Simulation summary

cubic Sc2O3 [Ia-3], Pt on Sc's site, on the 24d site with 6 O neighbours at a mean 2.12 Å | r2SCAN (remark: this charge state isn't settled) | Bader charge of the Pt atom (defect charge +3) 1.92 e